Calculated properties

rhombohedral BiAuO2 [No. 166] was studied in r²SCAN shifted to the HSE06 gap + SOC, where its computed absorption onset energy minus bandgap equals 1.47 eV, its direct optical absorption onset E_onset at 10 μm⁻¹ equals 3.04 eV, its optical absorption coefficient for vertical transitions at a wavelength of 589 nm equals 0.00 per μm and its theoretical maximum power conversion efficiency of a 0.5 μm thick solar cell from direct absorption equals 4.7 %.
tetragonal Na2RaP2 [No. 139] was studied in r²SCAN+rVV10 shifted to the HSE06 gap, where its computed absorption onset energy minus bandgap equals 0.25 eV, its direct optical absorption onset E_onset at 10 μm⁻¹ equals 1.98 eV, its optical absorption coefficient for vertical transitions at a wavelength of 589 nm equals 17 per μm and its theoretical maximum power conversion efficiency of a 0.5 μm thick solar cell from direct absorption equals 23.2 %.
Cs2CuVS4 [Fddd] was studied in r²SCAN+rVV10 shifted to the HSE06 gap, where its computed absorption onset energy minus bandgap equals 0.37 eV, its direct optical absorption onset E_onset at 10 μm⁻¹ equals 2.80 eV, its optical absorption coefficient for vertical transitions at a wavelength of 589 nm equals 0.00 per μm and its theoretical maximum power conversion efficiency of a 0.5 μm thick solar cell from direct absorption equals 7.9 %.
orthorhombic Tl2SrSiO4 [No. 31] was studied in r²SCAN+rVV10 shifted to the HSE06 gap, where its computed absorption onset energy minus bandgap equals 0.92 eV, its direct optical absorption onset E_onset at 10 μm⁻¹ equals 3.62 eV, its optical absorption coefficient for vertical transitions at a wavelength of 589 nm equals 0.24 per μm and its theoretical maximum power conversion efficiency of a 0.5 μm thick solar cell from direct absorption equals 8.8 %.
Within r²SCAN+rVV10 shifted to the HSE06 gap, triclinic C13H16N4O4S [No. 2] is found to have a computed absorption onset energy minus bandgap of 0.01 eV, a direct optical absorption onset E_onset at 10 μm⁻¹ of 4.10 eV, an optical absorption coefficient for vertical transitions at a wavelength of 589 nm of 0.00 per μm and a theoretical maximum power conversion efficiency of a 0.5 μm thick solar cell from direct absorption of 6.4 %.
monoclinic TlMgTiBr6 [No. 9] was studied in r²SCAN+U+rVV10 shifted to the HSE06 gap, where its computed absorption onset energy minus bandgap equals 0.18 eV, its direct optical absorption onset E_onset at 10 μm⁻¹ equals 3.95 eV, its optical absorption coefficient for vertical transitions at a wavelength of 589 nm equals 0.00 per μm and its theoretical maximum power conversion efficiency of a 0.5 μm thick solar cell from direct absorption equals 5.4 %.
orthorhombic Cs2BeCrSe4 [No. 70] was studied in r²SCAN+rVV10 shifted to the HSE06 gap, where its computed absorption onset energy minus bandgap equals 0.04 eV, its direct optical absorption onset E_onset at 10 μm⁻¹ equals 1.82 eV, its optical absorption coefficient for vertical transitions at a wavelength of 589 nm equals 5.5 per μm and its theoretical maximum power conversion efficiency of a 0.5 μm thick solar cell from direct absorption equals 30.0 %.
Rb2Fe2Br7 [P1] was studied in r²SCAN+U+rVV10 shifted to the HSE06 gap, where its computed absorption onset energy minus bandgap equals 0.73 eV, its direct optical absorption onset E_onset at 10 μm⁻¹ equals 3.42 eV, its optical absorption coefficient for vertical transitions at a wavelength of 589 nm equals 0.00 per μm and its theoretical maximum power conversion efficiency of a 0.5 μm thick solar cell from direct absorption equals 10.6 %.
Within r²SCAN+rVV10 shifted to the HSE06 gap, monoclinic K2CeHgS4 [No. 10] is found to have a computed absorption onset energy minus bandgap of 0.35 eV, a direct optical absorption onset E_onset at 10 μm⁻¹ of 2.04 eV, an optical absorption coefficient for vertical transitions at a wavelength of 589 nm of 11 per μm and a theoretical maximum power conversion efficiency of a 0.5 μm thick solar cell from direct absorption of 20.7 %.
monoclinic Li3HoEr2Te6 [No. 12] was studied in r²SCAN+rVV10 shifted to the HSE06 gap (remark: 4f levels left out), where its computed absorption onset energy minus bandgap equals 1.30 eV, its direct optical absorption onset E_onset at 10 μm⁻¹ equals 2.97 eV, its optical absorption coefficient for vertical transitions at a wavelength of 589 nm equals 0.00 per μm and its theoretical maximum power conversion efficiency of a 0.5 μm thick solar cell from direct absorption equals 2.9 %.
Within r²SCAN+U shifted to the HSE06 gap, Sc3MoO7 [C2221] is found to have a computed absorption onset energy minus bandgap of 0.59 eV, a direct optical absorption onset E_onset at 10 μm⁻¹ of 3.53 eV, an optical absorption coefficient for vertical transitions at a wavelength of 589 nm of 0.76 per μm and a theoretical maximum power conversion efficiency of a 0.5 μm thick solar cell from direct absorption of 12.2 %.
monoclinic Tl2BaPuBr8 [No. 10] was studied in r²SCAN+rVV10 shifted to the HSE06 gap, where its computed absorption onset energy minus bandgap equals 0.03 eV, its direct optical absorption onset E_onset at 10 μm⁻¹ equals 1.50 eV, its optical absorption coefficient for vertical transitions at a wavelength of 589 nm equals 6.4 per μm and its theoretical maximum power conversion efficiency of a 0.5 μm thick solar cell from direct absorption equals 31.9 %.
Within r²SCAN+rVV10 shifted to the HSE06 gap, LiPbPaS4 [Imma] is found to have a computed absorption onset energy minus bandgap of 0.37 eV, a direct optical absorption onset E_onset at 10 μm⁻¹ of 3.03 eV, an optical absorption coefficient for vertical transitions at a wavelength of 589 nm of 0.00 per μm and a theoretical maximum power conversion efficiency of a 0.5 μm thick solar cell from direct absorption of 11.6 %.
orthorhombic NbIBr3 [No. 71] was studied in r²SCAN+rVV10 shifted to the HSE06 gap, where its computed absorption onset energy minus bandgap equals 0.02 eV, its direct optical absorption onset E_onset at 10 μm⁻¹ equals 2.24 eV, its optical absorption coefficient for vertical transitions at a wavelength of 589 nm equals 4.0 per μm and its theoretical maximum power conversion efficiency of a 0.5 μm thick solar cell from direct absorption equals 25.6 %.
Within r²SCAN+U shifted to the HSE06 gap, monoclinic Sc2Ti4O9 [No. 9] is found to have a computed absorption onset energy minus bandgap of 0.09 eV, a direct optical absorption onset E_onset at 10 μm⁻¹ of 2.55 eV, an optical absorption coefficient for vertical transitions at a wavelength of 589 nm of 0.00 per μm and a theoretical maximum power conversion efficiency of a 0.5 μm thick solar cell from direct absorption of 17.6 %.
monoclinic La4N2Te2S [No. 12] was studied in r²SCAN+rVV10 shifted to the HSE06 gap, where its computed absorption onset energy minus bandgap equals 0.40 eV, its direct optical absorption onset E_onset at 10 μm⁻¹ equals 2.99 eV, its optical absorption coefficient for vertical transitions at a wavelength of 589 nm equals 5.7 per μm and its theoretical maximum power conversion efficiency of a 0.5 μm thick solar cell from direct absorption equals 22.4 %.
Within r²SCAN+rVV10 shifted to the HSE06 gap, monoclinic SrIn2P2 [No. 11] is found to have a computed absorption onset energy minus bandgap of 0.62 eV, a direct optical absorption onset E_onset at 10 μm⁻¹ of 2.28 eV, an optical absorption coefficient for vertical transitions at a wavelength of 589 nm of 7.3 per μm and a theoretical maximum power conversion efficiency of a 0.5 μm thick solar cell from direct absorption of 19.2 %.
Within r²SCAN+U shifted to the HSE06 gap, triclinic Mg2Cr3O8 [No. 2] is found to have a computed absorption onset energy minus bandgap of 0.03 eV, a direct optical absorption onset E_onset at 10 μm⁻¹ of 2.30 eV and a theoretical maximum power conversion efficiency of a 0.5 μm thick solar cell from direct absorption of 21.5 %.
monoclinic CsPuSnTe3 [No. 11] was studied in r²SCAN+rVV10 shifted to the HSE06 gap, where its computed absorption onset energy minus bandgap equals 0.27 eV, its direct optical absorption onset E_onset at 10 μm⁻¹ equals 2.24 eV, its optical absorption coefficient for vertical transitions at a wavelength of 589 nm equals 9.2 per μm and its theoretical maximum power conversion efficiency of a 0.5 μm thick solar cell from direct absorption equals 26.9 %.
Within r²SCAN+rVV10 shifted to the HSE06 gap, TlCrGeSe3 [P21/m] is found to have a computed absorption onset energy minus bandgap of 0.41 eV, a direct optical absorption onset E_onset at 10 μm⁻¹ of 1.76 eV, an optical absorption coefficient for vertical transitions at a wavelength of 589 nm of 29 per μm and a theoretical maximum power conversion efficiency of a 0.5 μm thick solar cell from direct absorption of 6.5 %.
ErPaMoO6 [P42nm] was studied in r²SCAN shifted to the HSE06 gap (remark: 4f levels left out), where its computed absorption onset energy minus bandgap equals 0.04 eV, its direct optical absorption onset E_onset at 10 μm⁻¹ equals 1.98 eV, its optical absorption coefficient for vertical transitions at a wavelength of 589 nm equals 12 per μm and its theoretical maximum power conversion efficiency of a 0.5 μm thick solar cell from direct absorption equals 18.9 %.
Within r²SCAN+U shifted to the HSE06 gap, rhombohedral CuMg2Co3O8 [No. 160] is found to have a computed absorption onset energy minus bandgap of 0.25 eV, a direct optical absorption onset E_onset at 10 μm⁻¹ of 1.38 eV, an optical absorption coefficient for vertical transitions at a wavelength of 589 nm of 40 per μm and a theoretical maximum power conversion efficiency of a 0.5 μm thick solar cell from direct absorption of 25.9 %.
monoclinic Mg2PSe [No. 8] was studied in r²SCAN shifted to the HSE06 gap, where its computed absorption onset energy minus bandgap equals 0.67 eV, its direct optical absorption onset E_onset at 10 μm⁻¹ equals 3.64 eV, its optical absorption coefficient for vertical transitions at a wavelength of 589 nm equals 0.26 per μm and its theoretical maximum power conversion efficiency of a 0.5 μm thick solar cell from direct absorption equals 11.1 %.
Within r²SCAN shifted to the HSE06 gap, triclinic CrPuO4(OH)2 [No. 2] is found to have a computed absorption onset energy minus bandgap of 0.05 eV, a direct optical absorption onset E_onset at 10 μm⁻¹ of 1.48 eV, an optical absorption coefficient for vertical transitions at a wavelength of 589 nm of 25 per μm and a theoretical maximum power conversion efficiency of a 0.5 μm thick solar cell from direct absorption of 31.9 %.